First-principles data

With r2SCAN+rVV10, we obtain for Sb8Se9S3(01-1) (P-1) (2 Se termination above 2 Se) an occupied surface-state level above the bulk VBM of 0.12 eV and a mean in-plane tensile surface stress of 0.2 N/m. With r2SCAN, we obtain for Ta2SrBa3O9(01-12) (P-3m1) (half a plane of O termination above Ta) a mean in-plane tensile surface stress of -0.1 N/m. With r2SCAN, we obtain for perovskite YLaO3(010) (half a plane of LaO termination above O) an unoccupied surface-state depth (Ec − Ess) of 1.76 eV and a mean in-plane tensile surface stress of 0.6 N/m. With r2SCAN+rVV10 with HSE06 band edges, we obtain for Sn on Sb's site in SbAsO4 (P21/m) (in the growth that favours it most) a formation energy for EF in the middle of the band gap of 1.37 eV. With r2SCAN with HSE06 band edges, we obtain for a calcium-on-indium antisite (Ca(In)) in In2CaO4 (Fd-3m) (remark: further charges may be stable) a no. of unpaired e⁻ (charge 0) of 1 and a no. of unpaired e⁻ (charge -1) of 0.00. With r2SCAN with HSE06 band edges, we obtain for an oxygen self-interstitial (O(i)) in ZnMg3O4 (P4/mmm) (at the chemical potential limit most favorable to the defect) (remark: further charges may be stable) a formation energy for EF in the middle of the band gap of 3.54 eV. With r2SCAN with HSE06 band edges, we obtain for In on Sn's site in Al4SnO7 (Pmn21) (in the growth that favours it most) a formation energy for EF in the middle of the band gap of 1.14 eV. With r2SCAN with HSE06 band edges, we obtain for a vacant tellurium site (Va(Te)) in AgAsTeO6 (P-31c) (assuming phase equilibrium with the bulk decomposition products) a ΔEf(q = 0) with the Fermi energy at the VBM of 7.22 eV, a ΔEf(q = -1) with the Fermi energy at the VBM of 8.20 eV and a ΔEf(q = -3) with the Fermi energy at the VBM of 10.33 eV.